First-principles data

formula; case; functional; remark; result
the reaction MoOF4* → MoOF3* + F* on Mo(110); -; rev-vdW-DF2; this method puts whole depositions too far uphill; ΔE of reaction with adsorbates at infinite separation -0.59 eV
fluorinated α-Al2O3 (0001) slab, 15.3 bridging F per nm², 4.4 O per nm² replaced by 2 F each; removal of one surface atom as AlF3(g), lateral cell area of 1.37 nm²; RPBE//r2SCAN+rVV10; "not checked against measurements; a rebuilt layer, which a real surface needn't reach; an upper bound"; removal energy of the most easily removed site found, with surface species providing any ligands 1.62 eV
bond-breaking step that turns adsorbed TiBr4 into adsorbed TiBr3 plus bromine adatom on N/Ti-terminated TiN(100); -; optB88-vdW//rev-vdW-DF2; the same calculation in rev-vdW-DF2 missed its lab check; "activation energy (E_a) relative to the adsorbed reactant state 0.96 eV; transition-state energy relative to the gas-phase reactant -2.98 eV"
amorphous InGaZnO4; "O atom (bonded to 1 In and 2 Ga; 3.31 Å from the defect) at an O vacancy holding one H (charge -1; as H on metal; the missing O was bonded to 3 In and 1 Ga; nearest metals Ga at 2.0 Å, Ga at 2.2 Å, In at 2.3 Å, In at 2.3 Å and In at 2.9 Å)"; r2SCAN; "such values missed their lab check; a learned potential made the glass; metals trap two of the electrons, and in HSE06 such forms are almost never as stable as charge +1; includes a lasting rearrangement of the glass"; "¹⁷O quadrupolar coupling constant C_Q -4.36 MHz; asymmetry parameter η of the electric field gradient tensor 0.72"